DFT results

We ran DFT (r2SCAN) on CrP [Cmcm] (remark: without LO-TO splitting) and found that its top optical phonon is 512 cm⁻¹.